formula & symmetry & case & theory & remark & adsorption energy difference (H2O minus NH3) at a metal or metalloid cation site [eV] \\
\hline
Gd5Y3O12 & I212121 & (111) surface & r²SCAN & with the H2O and NH3 split & -1.01 \\